Computed values

Task: estimate the LDA result for a (11-20)-oriented surface of TiWC in P3m1 (6.0-Å-thick slab) (remark: doubtful: it includes the strain energy of another functional's geometry).
Answer: surface energy 3.90 J/m²

Q: What does r2SCAN give for the (11-20) surface of Nb2CoCuSn2 in P3m1 (4.3 Å film)?
A: The work function is 4.40 eV.

Task: estimate the GFN1-xTB (tight binding) result for TaW2ZrSeS7 in Pm (remark: doubtful: it relaxed to a cell whose proportions differ from the given one's by over 8%).
Answer: volume 18.1 Å³ per atom

Q: What does PBEsol give for phosphorus at the antimony position (next to 2 Fe, 1 Os and 3 Sb) in OsFeSb3As in Pm (x_P = 8.33%)?
A: The lattice constant a is 5.683 Å, the lattice constant b is 3.107 Å, the lattice constant c is 6.377 Å, the mean distance from the doped site to its 6 nearest neighbours is 2.636 Å and the change in volume per atom is -2.204 %.

Task: estimate the PBE result for a film, in (010) orientation, of NiCu2 (~7 Å thick, outermost Cu replaced by Al).
Answer: density of states within about 0.2 eV of the Fermi level 0.502 states/eV per atom

Q: What does r2SCAN give for TiSiO4 in Pmn21 (remark: doubtful: it includes the strain energy of another functional's geometry)?
A: The energy of formation is -3.07 eV per atom.

Q: What does HSE03 give for a freestanding sheet of iron(III) chloride (FeCl3) (remark: not the ground state)?
A: The largest spin moment on one atom is 4.091 μB.

Task: estimate the HSE06@PBE result for a (100)-oriented surface of GeHfO4 in Cmmm (6.6-Å-thick slab).
Answer: ionization potential 9.29 eV